Simulation summary

TcRb2Cl2I4 (C2/m, No. 12) was studied in r²SCAN+SOC, where its computed bandgap energy equals 0.00 eV.

A sheet of GaAl2Te3 (C2/m) (2 layers) was studied in rVV10, where its cleavage energy E_cl equals 0.32 J m⁻².

Within LDA, Co substituting for Ru (site 4 of 5) in IrRu4 (P-6m2, No. 187) (4.17% Co-doped) is found to have a N(E) within ~0.4 eV of E_F of 0.871 states/eV per atom.

Within PBEsol, Ni2Pt5Co2Fe (P2/m, No. 10) is found to have a magnetic moment of 0.99 Bohr magnetons per atom.

Within HISS, PtTl2Cl4Br2 (I4/mmm, No. 139) is found to have a computed bandgap energy of 2.97 eV.

the CsAsH2 (010) surface (Cm, No. 8) (slab thickness = 8.9 Å) was studied in PBEsol, where its surface energy γ equals 0.16 J m⁻².

the AlGaNAs (110) surface (P2221, No. 17) (slab thickness = 3.6 Å) was studied in LDA, where its E_vac − E_CBM equals 3.40 eV.

A (10-10) film of Sc3RuPt2 (about 12 Å thick ({211} on the underlying cubic axes), with Cu for the outermost Pt) was studied in vdW-DF-C09 (remark: doubtful), where its N(E) within ~0.2 eV of E_F equals 0.542 states/eV per atom.

Within r²SCAN0, Cd4Pb3S5Se2 (P1, No. 1) is found to have a computed widest gap in the density of states around E_F of 2.158 eV and a computed energy gap between occupied and unoccupied states of 2.158 eV.

Within PBEsol+SOC, L12 Pt3Ti is found to have a N(E) within ~0.4 eV of E_F of 0.735 states/eV per atom.

The (11-20) surface plane of chromium diboride (CrB2) (R-3m, No. 166) (slab thickness = 8.7 Å) was studied in TM (remark: doubtful: it includes the strain energy of another functional's geometry), where its surface energy γ equals 3.77 J m⁻².

Within LDA, Ni4Fe5Mn (Pmmm, No. 47) (remark: doubtful: it includes the strain energy of another functional's geometry) is found to have an enthalpy of formation of -0.01 eV/atom.

The (010) surface plane of magnesium ditelluride (MgTe2) (Pnnm, No. 58) (slab thickness = 7.0 Å) was studied in HISS+SOC, where its ionization potential (IP) equals 5.47 eV.

The (100) surface of Cs2N3Br (P4/mbm) (6.3 Å film) was studied in HSEsol, where its E_vac − E_CBM equals 0.98 eV.

Within HLE17, the neutral Zr vacancy (next to 8 Rh) in Rh2RuZr3 (P4/mmm, No. 123) (24-atom supercell) is found to have a N(E) within ~0.4 eV of E_F of 0.791 states/eV per atom.

Within HSE06, Pd4Mg3Sb (R-3m, No. 166) is found to have a N(E) within ~0.4 eV of E_F of 0.224 states/eV per atom.

A neutral Ti-on-Mo antisite in Mo2TiWS8 (Imm2, No. 44) (24-atom supercell, referenced to the pure elements) was studied in r2SCAN (remark: doubtful: it includes the strain energy of another functional's geometry), where its ΔE_f equals -0.33 eV.

Within HSE06, Se substituting for O (next to 1 Ga and 2 Ta) in wolframite-type gallium tantalate (sublattice concentration 1/16) is found to have an a-axis length of 4.729 Å, a lattice parameter b of 5.703 Å, a lattice parameter c of 5.033 Å, a doped-site bond distance d_avg, averaged over the 3 nearest neighbours of 2.397 Å and a ΔV/V (per-atom volumes) of 6.553 %.

Within optB88-vdW, the neutral Au self-interstitial in Au7Pt (Fm-3m, No. 225) (32-site supercell, μ_Pt at the Pt-rich limit) (remark: doubtful: it includes the strain energy of another functional's geometry) is found to have a ΔE_f of 5.00 eV.

the AlInNSb (11-20) surface (P3m1, No. 156) (slab thickness = 5.8 Å) was studied in TM, where its vacuum work function equals 4.74 eV.

Within r2SCAN, Zn substituting for Ga (site 2 of 3) in Ga4Pd3IrY2 (P-4m2, No. 115) (sublattice concentration 1/12) is found to have a substitutional energy of 0.34 eV.

Fe5CoNi4 (P4/m) was studied in MEAM (force field) (remark: doubtful: it relaxed to a cell whose proportions differ from the given one's by over 8%), where its cell volume per atom equals 11.5 Å3/atom.

the InPt3 (100) surface (I4/mmm, No. 139) (slab thickness = 8.1 Å) was studied in LDA, where its N(E) within ~0.2 eV of E_F equals 0.828 states/eV per atom.

Ge substituting for Sb (next to 6 Zr) in BiZrHfSb (P-3m1, No. 164) (sublattice concentration 1/8) was studied in HSE06, where its N(E) within ~0.4 eV of E_F equals 0.309 states/eV per atom.

the Zn3Ca2Sr2 (10-11) surface (R-3m, No. 166) (slab thickness = 8.9 Å) was studied in LDA, where its N(E) within ~0.2 eV of E_F equals 0.768 states/eV per atom.

A (001)-cut slab of manganese dioxide (MnO2) (thickness: approx. 10 Å) was studied in HSEsol (remark: not the ground state), where its magnetic moment equals 1.00 Bohr magnetons per atom.

The (010) surface of Sr2ScSbO6 (P21/c) (8.5 Å film) was studied in r²SCAN+rVV10, where its ionization potential (IP) equals 6.33 eV.

BiAu2Pd2 (P4/mbm, No. 127) was studied in LDA, where its N(E) within ~0.2 eV of E_F equals 0.480 states/eV per atom.

Within r2SCAN, the neutral K self-interstitial in LaK2RbBr6 (R3, No. 146) (40-atom supercell, referenced to the pure elements) is found to have a ΔE_f of 0.02 eV.

the Pt5Ge (110) surface (C2/m, No. 12) (slab thickness = 13.4 Å) was studied in PBEsol, where its surface energy γ equals 1.66 J m⁻².

Nb substituting for Si in beta-Y2Si2O7 (C2/m) (1 in 6) was studied in r2SCAN (remark: doubtful: two programs disagree under PBEsol), where its highest spin magnetic moment among all atomic sites equals 0.456 Bohr magnetons.

Sb substituting for Zn (site 1 of 4) in Zn4Hg2SeTe5 (P3m1, No. 156) (sublattice concentration 1/12) was studied in SevenNet-l3i5 (machine-learned potential), where its substitutional energy equals 1.44 eV.